When Sr2FeGaF9 (No. 4) is calculated with DFT-r2SCAN, the max. atomic spin moment ms is 3.680 μB. We ran DFT-PBEsol on BaFe2S4 (P6322) and found that its max. atomic spin moment ms is 2.701 μB. When Re2O4Cl5 (No. 1) (under biaxial strain of +1.5% in the (001) plane) is calculated with DFT-r2SCAN, the max. atomic spin moment ms is 0.783 μB. We ran PBE+U on LiPdCoF6 (P42nm) and found that its max. atomic spin moment ms is 2.800 μB. We ran DFT-r2SCAN on CsK2MnF7 (No. 127) and found that its max. atomic spin moment ms is 2.820 μB. When O3-sodium chromite (-1% strain applied along the [1-100] axis) is calculated with DFT-PBEsol (remark: not the ground state), the max. atomic spin moment ms is 2.824 μB, the ΔE vs. the undeformed cell is 0.931 meV/atom and the uniaxial stress (tension positive) is -2.694 GPa. We ran DFT-r2SCAN on SrAgNiF6 (No. 163) and found that its max. atomic spin moment ms is 1.850 μB. We ran DFT-r2SCAN on HfNbTi2O8 (No. 35) and found that its max. atomic spin moment ms is 0.401 μB. We ran DFT-HSE06 on Sr2ZrRuO6 (No. 123) (P4/mmm starting geometry) and found that its max. atomic spin moment ms is 1.256 μB. When GaCoO3 (Pm-3m) is calculated with revPBE (remark: doubtful), the max. atomic spin moment ms is 1.088 μB. We ran DFT-r2SCAN on Ca2Cr2SiO7 (P-421m) and found that its max. atomic spin moment ms is 2.750 μB. When Zr9Ni2P4 (P4/mbm) is calculated with DFT-PBE, the max. atomic spin moment ms is 0.000 μB. We ran DFT-HSE06 on a sheet of MnF2 and found that its max. atomic spin moment ms is 4.655 μB. We ran DFT-r2SCAN on MnGeO4 (Cmmm) (remark: not the ground state) and found that its max. atomic spin moment ms is 2.763 μB. When CdCl2-type nickel dichloride ((0001)-plane biaxial strain: -4.5%, cell clamped out of plane) is calculated with B3LYP, the max. atomic spin moment ms is 1.558 μB. In the lab, unstrained NiCl2 (CdCl2 type, R-3m) shows an ordered moment of 2.11 μB (for Ni). We ran AM05 on gallium ferrite (FeGaO3) (No. 155) and found that its max. atomic spin moment ms is 3.693 μB. In the lab, FeGaO3 (Pc2_1n, Pna21) shows an ordered moment of 4.5 μB (for Fe, Fe2 site). When HfZr2VO8 (No. 38) is calculated with r2SCAN+rVV10, the max. atomic spin moment ms is 1.031 μB. We ran DFT-r2SCAN on Mg2GeCrO5 (No. 129) and found that its max. atomic spin moment ms is 3.630 μB. We ran DFT-r2SCAN on Cr2BiCo3O8 (No. 166) and found that its max. atomic spin moment ms is 2.660 μB. When a 2D form of SnV2S6 (in the unit cell of SnPt2S6) is calculated with DFT-r2SCAN, the max. atomic spin moment ms is 1.217 μB. We ran DFT-PBE on CrAlO2Cl2 (No. 25) (uniaxially strained by +3% along [010], zero transverse strain) and found that its max. atomic spin moment ms is 2.421 μB. We ran HSE06@PBE on BaSrLaRuO6 (R3) (-4.5% biaxial strain in the (0001) plane, other dimensions held) and found that its max. atomic spin moment ms is 1.983 μB. We ran DFT-PBE on La2FeAlO6 (Fm-3m) (remark: not the ground state) and found that its max. atomic spin moment ms is 0.877 μB. We ran PBE+U on LiCr7O12 (No. 204) and found that its max. atomic spin moment ms is 3.040 μB. We ran PBE+U on NaFe5Ta4O18 (No. 8) and found that its max. atomic spin moment ms is 4.260 μB. We ran PBE+D3 on PrBiTe2Cl2 (P4mm) (-0.5% uniaxial strain along [110]) and found that its max. atomic spin moment ms is 2.174 μB. We ran HSEsol on LaNiO3 (R-3c) and found that its max. atomic spin moment ms is 1.187 μB. When Gd2AuGeSi2 (No. 69) is calculated with PBE+U, the max. atomic spin moment ms is 6.930 μB. We ran DFT-PBEsol on nickel metaphosphate (NiP2O6) (No. 2) and found that its max. atomic spin moment ms is 1.580 μB. We ran DFT-PBE on LaNdH6 (No. 166) (-2% strain applied along the [11-20] axis) and found that its max. atomic spin moment ms is 2.929 μB, its ΔE vs. the undeformed cell is 1.481 meV/atom and its uniaxial stress (tension positive) is -2.173 GPa. When EuB2TiO6 (No. 148) is calculated with PBE+U, the max. atomic spin moment ms is 6.710 μB. When Ba2CuNi2O5 (No. 65) is calculated with DFT-r2SCAN, the max. atomic spin moment ms is 1.500 μB.